Calculated properties

Calculations on Si3Ge3N8 in R3 with SevenNet-0 (machine-learned potential) yield a ΔHf of -0.54 eV per atom. With DFT-PBE, we obtain for AsNb3P2 in Imm2, No. 44 a ΔHf of -0.91 eV per atom. Calculations on silver tantalum niobium oxide (Ag2TaNbO6) in R-3, No. 148 with MACE-MPA-0+D3(BJ) (machine-learned potential) yield a ΔHf of -2.05 eV per atom. Calculations on iron copper manganese oxide (FeCuMn4O8) in F-43m, No. 216 with DFT-PBEsol yield a ΔHf of -1.52 eV per atom.